We ran PBEsol ΔSCF on r²SCAN+rVV10 geometries on an N atom (in C4H12NSi; bonded to H, C and Si; accepting an H bond from O) of the adsorbed product of the step O-H* + SiH2(NHtBu)2 → O-SiH2(NHtBu)* + tBuNH2 on hydroxylated α-Al2O3(0001), with 15.3 bridging OH per nm² (coverage 0.73 per nm²) (remark: not checked against measurements; the product may have lower forms) and found that its core-level N 1s binding-energy shift (relative to N bonded to H, C and Si in gaseous SiH2(NHtBu)2) is -0.87 eV.